DFT results

| Formula | Symmetry | System | Method | Result |
|---|---|---|---|---|
| cubic AgCdMg₂ | Fm3̄m | +2% uniaxial deformation along [111] | PBEsol | mean atomic volume 19.1 Å³ per atom |
| La2RuTiO6 | Fm-3m | at 10 GPa | PBE0 | calculated energy band gap 1.71 eV |
| α-GeTe | R3m | +1.2% uniaxial strain along [0001] | PBEsol | average transverse strain -0.265 % |
| Cu4As2Se | P-6m2 | - | MACE-MPA-0 (machine-learned potential) | enthalpy of formation 0.20 eV per atom |
| monoclinic C₃N₈Si₃ | Pm | - | PBEsol | calculated energy band gap 2.09 eV |
| monoclinic Al₂As₃BiGa₂ | Pm | -1% uniaxial deformation along [100] | RPBE | mean atomic volume 26.9 Å³ per atom |
| tetragonal Li₄N₂Sr | I4₁/amd | -1% (001) biaxial strain | PBEsol | perpendicular strain ε_⊥ along the (001) normal 0.422 % |
| In4Se3S | P3m1 | +2.4% biaxial strain in the (0001) plane | PBE+D3(BJ) | perpendicular strain ε_⊥ along the (0001) normal -2.192 % |
| tetragonal BaBiMnSb | I4/mmm | - | PBE | min. optical phonon freq. at Γ (imag. as negative) 14.80 cm-1 |
| TaWMo6 | Pm | +1% biaxial strain in the (001) plane, other dimensions held | AM05 | calculated energy band gap 0.00 eV |
| orthorhombic NbO₅Ta | Pmm2 | -0.5% uniaxial deformation along [001] | PBE | a 3.863 Å; b 7.476 Å; unit-cell parameter c 6.190 Å; mass density 6.573 g cm⁻³; mean nearest-neighbour distance 1.940 Å; minimum first-shell coordination distance d_min of O 1.906 Å |
| tetragonal O₆Pb₂SnZr | P4/mmm | P = 16 GPa | PET-OMAD-S (machine-learned potential) | mean atomic volume 12.7 Å³ per atom |